{"compound": "aqueous [Ga(HP2O7)(OH)(H2O)3]⁻ ion", "system": "octahedral, singlet, ligand bound by 2 phosphoryl O, protonated at phosphoryl O; ligand, in any protonation state: pyrophosphate", "method": "ωB97M-V/SMD//B3LYP-D4 with no outer waters", "lowest Wiberg bond order from Ga to the ligand's phosphoryl O": 0.45, "highest Wiberg bond order from Ga to the ligand's phosphoryl O": 0.48, "bond order between gallium and coordinated OH⁻ from Wiberg analysis": 0.56, "lowest Ga–O(H2O) WBI": 0.34, "max Wiberg BO for Ga–aqua bonds": 0.37}
{"compound": "aqueous [Ga(C2H6O7P2)(OH)(H2O)3] complex", "system": "octahedral, singlet, ligand bound by 2 phosphoryl O, protonated at alcohol O and phosphoryl O ×2; ligand, in any protonation state: 1-hydroxyethane-1,1-diphosphonate", "method": "ωB97M-V/SMD//B3LYP-D4 with no outer waters", "lowest Wiberg bond order from Ga to the ligand's phosphoryl O": 0.45, "highest Wiberg bond order from Ga to the ligand's phosphoryl O": 0.46, "bond order between gallium and coordinated OH⁻ from Wiberg analysis": 0.56, "lowest Ga–O(H2O) WBI": 0.34, "max Wiberg BO for Ga–aqua bonds": 0.37}